First-principles data

Task: estimate the transition-state theory on optB88-vdW//r2SCAN+rVV10 result for WCl5 adsorbed on a full inhibitor layer of bis(dimethylamino)dimethylsilane (bound by SiMe2(NMe2)2 + H* → SiC4H12N* + C2H7N; 1.8 per nm²) on OH-terminated amorphous Al2O3 (7.2 OH nm⁻²) (supercell area 1.11 nm², p_gas = 10 Pa) (remark: not checked against measurements; it binds more strongly between the inhibitors; one patch of a glass that a learned potential made; rates may be too high at low temperature; the slab has a lower form; with estimated vibrations).
Answer: log10 of the fractional coverage of physisorbed or chemisorbed intact molecules in equilibrium with the gas at 400 °C, not counting reactions -7.4

Task: estimate the transition-state theory on r2SCAN+rVV10 result for H2O adsorbed on a full inhibitor layer of pyridine (bound by pyridine → C5H4N* + ½ H2; 4.7 per nm²) on bare Cu(111) slab (supercell area 1.48 nm², p_gas = 10 Pa) (remark: this method missed its lab check on layers' densities and losses).
Answer: log10 of the fractional coverage of physisorbed or chemisorbed intact molecules in equilibrium with the gas at 250 °C, not counting reactions -7.7

Task: estimate the transition-state theory on rev-vdW-DF2//r2SCAN+rVV10 result for bis(cyclopentadienyl)dimethylhafnium adsorbed on a full inhibitor layer of butylphosphonic acid (bound by BuPO3H2 → PC4H10O3* + ½ H2; 5.4 per nm²), less one molecule per cell, on bare W(110) slab (supercell area 1.48 nm², p_gas = 10 Pa) (remark: not checked against measurements; its electronic state is in doubt; the reference layer relaxed to a lower form; with estimated vibrations).
Answer: log10 of the fractional coverage of physisorbed or chemisorbed intact molecules in equilibrium with the gas at 250 °C, not counting reactions -10.4

Task: estimate the transition-state theory on r2SCAN+rVV10 result for Mo(CO)6 adsorbed on a full inhibitor layer of benzotriazole (bound by benzotriazole + NH2* → C6H4N3* + NH3; 3.4 per nm²) on a-Si3N4 with 4.3 NH2/nm² and 4.3 NH/nm² (supercell area 1.16 nm², p_gas = 10 Pa) (remark: not checked against measurements; one patch of a glass that a learned potential made; the slab has a lower form; with estimated vibrations).
Answer: log10 of the fractional coverage of physisorbed or chemisorbed intact molecules in equilibrium with the gas at 250 °C, not counting reactions -7.2

Task: estimate the transition-state theory on rev-vdW-DF2//r2SCAN+rVV10 result for bis(ethylbenzene)molybdenum adsorbed on a full inhibitor layer of acetic acid (bound by AcOH → C2H3O* + O* + ½ H2; 3.9 per nm²), less one molecule per cell, on bare Mo(110) slab (supercell area 1.54 nm², p_gas = 10 Pa) (remark: not checked against measurements; the adsorbed precursor is ionized, so this holds only at about one per cell; with estimated vibrations).
Answer: log10 of the fractional coverage of physisorbed or chemisorbed intact molecules in equilibrium with the gas at 250 °C, not counting reactions -1.1

Q: What does transition-state theory on rev-vdW-DF2//r2SCAN+rVV10 give for tricarbonyl(trimethylenemethane)ruthenium adsorbed on a full inhibitor layer of butyltrihydroxysilane (bound by Si(nBu)(OH)3 → SiC4H11O3* + H*; 2.8 per nm²) on methylated amorphous SiO2 (a model of SiOCH), with 2.8 Si-CH3 and 1.4 OH per nm² (1.45 nm² cell, gas at 10 Pa) (remark: not checked against measurements; one patch of a glass that a learned potential made; the slab may have a lower form; with estimated vibrations)?
A: The log10 of the fractional coverage of physisorbed or chemisorbed intact molecules in equilibrium with the gas at 250 °C, not counting reactions is -9.2.

Task: estimate the transition-state theory on rev-vdW-DF2//r2SCAN+rVV10 result for (1-ethyl-1,4-cyclohexadiene)(ethylbenzene)ruthenium adsorbed on a full inhibitor layer of trimethoxy(propyl)silane (bound by Si(nPr)(OMe)3 → SiC6H15O3* + ½ H2; 1.9 per nm²), less one molecule per cell, on bare Ru(0001) slab (supercell area 1.57 nm², p_gas = 10 Pa) (remark: not checked against measurements; with estimated vibrations).
Answer: log10 of the fractional coverage of physisorbed or chemisorbed intact molecules in equilibrium with the gas at 250 °C, not counting reactions -0.7

Task: estimate the transition-state theory on rev-vdW-DF2//r2SCAN+rVV10 result for tetrakis(dimethylamido)hafnium adsorbed on a full inhibitor layer of 3-hexyne (bound by hexyne + H* → C6H11*; 2.7 per nm²), less one molecule per cell, on OH-terminated amorphous TiO2 (4.1 OH nm⁻²) (supercell area 1.46 nm², p_gas = 10 Pa) (remark: not checked against measurements; it binds more strongly between the inhibitors; one patch of a glass that a learned potential made; rates may be too high at low temperature; with estimated vibrations).
Answer: log10 of the fractional coverage of physisorbed or chemisorbed intact molecules in equilibrium with the gas at 250 °C, not counting reactions -9.3